First-principles data

We ran r2SCAN+D3(BJ)-ATM on VZn3 [P63/mmc] and found that its average DOS within approximately ±0.2 eV of the Fermi level is 0.334 states/eV per atom, its near-EF spin polarization is -5.43 %, its largest local magnetic moment (spin contribution) is 1.247 Bohr magnetons and its relative total energy (Pm-3m phase taken as zero) is 60.11 meV/atom.